Simulation summary

crystal; space group; case; method; remark; result
β-Si3N4; P63/m; Al on Si's site next to Al on Si's site, charge -1, spin 1/2, about Cs symmetry, nucleus: Al with 4 N at 1.81 to 1.87 Å, part of the defect, 1.87 Å from the atom with the most spin, mean of 2 alike; DD-PBE0 on HSE06 geometries; -; "quadrupole coupling eQVzz/h of ²⁷Al 4.87 MHz; net spin on the atom (in its Voronoi cell) 0.001 electrons"
alpha-quartz GeO2; P3_121; cobalt-on-germanium substitution; HSE06; this charge state isn't settled; "distance from the Co atom to its nearest neighbour, O (charge -2) 1.93 Å; displacement of the Co atom from the lattice site (charge -2) 0.11 Å"
bare Rh(111); -; ordered monolayer of the phosphonic acid C18H39O3P (R-PO(OH)2 → RPO3H* + ½ H2, R = octadecyl); BEEF-vdW on rev-vdW-DF2 geometries; this kind of calculation missed its lab check; packing density with the lowest energy per molecule (out of 3.22, 4.02 and 4.6) 4.60 molecules/nm²
reaction SiH3N(CH3)2* → N(CH3)2* + SiH3* on Ru/Si-terminated CsCl-type RuSi(110) precovered with 12.3 O per nm²; -; lateral cell area: 0.97 nm²; harmonic transition-state theory on RPBE//rev-vdW-DF2; "the surface itself rearranges; the layer rearranges into a lower form than its reference; an adsorbed state may be short-lived; it may split as it lands; counts from the reactant's rearranged layer; the top may be too high, as its layer is in a higher form than the reactant's; the search may have missed a lower arrangement of the layer; may include a further rebuilding of the surface; may be too fast, as any rise to the separated fragments isn't counted; the reactant is unbound in this method, so this means little"; "log10 of the forward rate constant in s⁻¹ (200 °C) -19.1; log10 of the forward rate constant in s⁻¹ (300 °C) -14.1; log10 of the forward rate constant in s⁻¹ (400 °C) -10.6"